When a sheet of MoSTe (space group R3m) (2 layers) is calculated with r2SCAN+rVV10 (remark: doubtful), the workfunction is 6.01 eV.
As measured, Cs (bcc, Im-3m) has a work function of 2.18 eV (single crystal, (110) face). We ran PBE+D3(BJ) on the (110) face of fcc Cs (10.7 Å slab) and found that its workfunction is 1.95 eV.
We ran DFT-PBEsol on the (001) surface of Ni3Al4 (space group C2/m) (9.1 Å film) and found that its workfunction is 4.51 eV.
We ran DFT (r2SCAN) on the (110) face of ZrHf2CN2 (space group I4mm) (4.5 Å slab) and found that its workfunction is 2.51 eV.
When the (10-10) face of AuPt (space group R-3m) (6.5 Å slab) is calculated with DFT (LDA), the workfunction is 5.92 eV.
Experiment gives the (10-10) surface of Ru (P63/mmc) a work function of 4.6 eV (single crystal, (10-10) face, recommended from several methods). We ran DFT-PBE on the (10-10) surface of hcp Ru (space group P63/mmc) (4.7 Å film) and found that its workfunction is 4.85 eV.
We ran DFT (r2SCAN) on the (001) face of B27 TiSi (9.9 Å slab) and found that its workfunction is 4.13 eV.
When Co (phase not stated) is measured, the work function is 5 eV (clean surface in vacuum). We ran DFT-PBE on the (001) face of Co (space group Fd-3m) (7.6 Å slab) and found that its workfunction is 4.39 eV.